Computed values

HISS predicts that O-deficient site (V_O) with added F close to the a-Al2O3/a-InGaZn4O7 interface (d_int = 5.2 Å (in a-Al2O3, from interface #1)) (remark: one site in one model; shallow levels aren't counted; includes a wider rearrangement of the stack) has a thermodynamically stable charge state for all Fermi levels in the gap of amorphous InGaZn4O7 of 1 e. HSE06 gives an O vacancy near the interface of amorphous HfO2 on amorphous InGaZn4O7 (1.0 Å into the amorphous HfO2 from interface 1) (remark: one site in one model; shallow levels aren't counted; the defect moves or rebonds away from this site; a lower structure may be missing) a thermodynamically stable charge state for all Fermi levels in the gap of amorphous InGaZn4O7 of 2 e.